1. Li3NbO4 (P-3m1), metal: Li: r2SCAN reduction limit against Li 0.90 V, capacity for Li of the first step of reduction 60 mAh/g, oxidation limit against Li 3.52 V, capacity for Li of the first step of oxidation 302 mAh/g
2. ZnFe3O6 (R3): r2SCAN+U density 5.41 g/cm³, energy above competing phases 71 meV/atom
3. Hf2Zr3O10 (Imm2): HSE06 calculated least direct gap 5.59 eV
4. TiNF (I4_1md): r2SCAN energy of formation -2.4 eV per atom
5. KNb3Te6 (P-62m): r2SCAN+rVV10 energy of formation -0.7 eV per atom
6. LiN3 (C2/m): r2SCAN density 1.90 g/cm³, cohesive energy 4.15 eV/atom [experimental value: density 1.84 g/cm³ (monoclinic)]
7. Sr2CaSnS4 (Pmn2_1): HSE06 calculated band gap 1.4 eV
8. Au3PSe (R3m): rev-vdW-DF2 calculated band gap 0.0 eV
9. CsLuHf2O6 (P-3m1): r2SCAN electronic permittivity by r2SCAN 4.28
10. PdSn (Pnma): r2SCAN bulk modulus 108 GPa
11. CsPdF3 (P63/mmc): HSE06 net moment 0.1 μB per atom
12. monoclinic double perovskite Sr2ScNbO6, temperature: 1600: PET-MAD mean linear thermal expansion from 300 K to 1600 K in dynamics under a universal potential 12.2 10⁻⁶/K